First-principles data

[r2SCAN+rVV10] SiHCl₃ on hydroxyl-covered wurtzite ZnO(0001), bridging OH density 5.6 nm⁻², molecular adsorbate, areal density 0.92 nm⁻² (remark: the slab has an unscreened polarization field; at best metastable, as a reacted form is lower in r2SCAN+rVV10; a bond of the surface opens): shortest bond from adsorbate Si to surface O = 1.71 Å, shortest O-H···Cl hydrogen bond length, from surface H to acceptor Cl = 2.28 Å, largest change in Si-Cl bond length on adsorption = 0.205 Å, largest change in Si-H bond length on adsorption = 0.004 Å